DFT results

Formula & Case & Theory & Remark & Result \\
\hline
Al-substituted rutile TiO$_2$ (8-f.u. supercell, 2 Al_Ti, 1 oxygen vacancy) & lowest-energy config. found, (110) film, 0% biaxial strain, SG Cm, ideal rutile axes a ≤ b, single-domain, 0 K, const. strain & LDA & the same calculation in r2SCAN+rVV10 missed its lab check; undoped rutile TiO2 comes out much too soft & out-of-plane ε$_r$ between E = −1 and +1 MV/cm 35.8; field-induced polarization perpendicular to the film at 1 MV/cm, for the stiffer field polarity 2.77 μC/cm²; ESD (1 MV/cm, field normal to film, stiffer sense) 1.35 J/cm³ \\
Hf-substituted perovskite SrTiO$_3$ (5 Hf on Ti sites per 8 formula units) & one special quasirandom structure, stress-free geometry, space group P1, pseudocubic a ≤ b ≤ c, mechanically clamped single domain at 0 K & LDA & not checked against measurements; the cell is polar, so this may be a frozen ferroelectric's response; omits the quantum motion that keeps real SrTiO3 non-polar & large-signal permittivity along c over ±1 MV/cm 50.3; field-induced polarisation along c at 1 MV/cm, stiffer sense 4.34 μC/cm²; stored energy density at 1 MV/cm along c (stiffer field polarity) 2.15 J/cm³; induced dipole moment per unit volume at 1 MV/cm along +c or −c, whichever is dielectrically softer 4.39 μC/cm²; ESD at 1 MV/cm (along c, softer polarity) 2.19 J/cm³ \\
Ga-substituted rutile TiO$_2$ (8-f.u. supercell, 2 Ga_Ti, 1 oxygen vacancy) & coherent (101) epitaxy on MoO$_2$, most stable of the configurations tested, P1, ideal rutile setting, single-domain state at 0 K, strain held fixed & GGA-PBEsol & the same calculation in r2SCAN+rVV10 missed its lab check; for one orientation of the dopants; undoped rutile TiO2 comes out much too soft & out-of-plane ε$_r$ between E = −1 and +1 MV/cm 49.9; field-induced polarization perpendicular to the film at 1 MV/cm, for the stiffer field polarity 4.18 μC/cm²; ESD (1 MV/cm, field normal to film, stiffer sense) 2.07 J/cm³ \\
rutile-phase TiO$_2$ with 3 substitutional Zr on the Ti sublattice per 8-formula-unit supercell & one quasi-random Cm cell relaxed to zero stress and then held at fixed strain, undistorted rutile axes a ≤ b, single domain at 0 K & GGA-PBEsol & the same calculation in r2SCAN+rVV10 missed its lab check; the cell is polar, so this may be a frozen ferroelectric's response; undoped rutile TiO2 comes out much too soft & large-signal permittivity along c over ±1 MV/cm 99.1; induced dipole moment per unit volume along c in a 1 MV/cm field 8.69 μC/cm²; dielectric energy density at an applied field of 1 MV/cm in the c direction 4.33 J/cm³ \\
TiO$_2$ in the anatase structure with Ti-site substitution of 1 Zr per 8 f.u. & (101) film at +2% biaxial strain, space group P1, the ideal anatase cell's axes, single domain at 0 K and fixed strain & LDA & the same calculation in r2SCAN+rVV10 missed its lab check; the cell is polar, so this may be a frozen ferroelectric's response & out-of-plane ε$_r$ between E = −1 and +1 MV/cm 45.8; field-induced polarization perpendicular to the film at 1 MV/cm, for the stiffer field polarity 3.90 μC/cm²; ESD (1 MV/cm, field normal to film, stiffer sense) 1.93 J/cm³ \\
perovskite-structured RbTaO$_3$ & stress-free, space group Amm2, pseudocubic axes a ≤ b ≤ c, single domain at 0 K and fixed strain & r²SCAN+rVV10 with PBEsol's Born charges and ε∞ & this method missed its lab check; functionals disagree on whether it's polar; the cell is polar, so this may be a frozen ferroelectric's response; one mode may be slightly unstable; the soft mode is very sensitive to the pseudopotentials & effective k value along a over ±1 MV/cm 177; polarization change ΔP along a under an applied field of 1 MV/cm 15.63 μC/cm²; dielectric energy density under a field of 1 MV/cm applied along a 4.09 J/cm³ \\
rutile TiO$_2$–GeO$_2$ with (001) superlattice ordering & 1 and 3 cation planes in turn, stress-free, space group Cmmm, the ideal rutile cell's axes a ≤ b, single domain at 0 K and fixed strain & r²SCAN+rVV10 with PBEsol's Born charges and ε∞ & this method missed its lab check; undoped rutile TiO2 comes out much too soft & out-of-plane ε$_r$ between E = ±1 MV/cm 18.1; induced polarization P$_{ind}$ (1 MV/cm, E ⊥ layers) 1.51 μC/cm²; capacitive energy density with an electric field of 1 MV/cm across the layers 0.76 J/cm³ \\
rutile TiO$_2$ supercell (8 formula units) with 1 Er substituting for Ti and 1 F for O & lowest-energy configuration found, relaxed at zero stress, space group Cm, ideal rutile axes a ≤ b, single domain, clamped, 0 K & r²SCAN+rVV10 with PBEsol's Born charges and ε∞ & this method missed its lab check; seems to include a switch that may be irreversible; the cell is polar, so this may be a frozen ferroelectric's response; undoped rutile TiO2 comes out much too soft & b-axis large-signal dielectric constant κ for a ±1 MV/cm field swing 140; induced polarization along b at 1 MV/cm (stiffer sense) 7.36 μC/cm²; energy stored per unit volume in a 1 MV/cm field along the stiffer of the ±b directions 3.63 J/cm³; change in polarization on applying 1 MV/cm along the softer of the ±b directions 17.33 μC/cm²; energy storage density at 1 MV/cm along b, in the softer direction 4.55 J/cm³ \\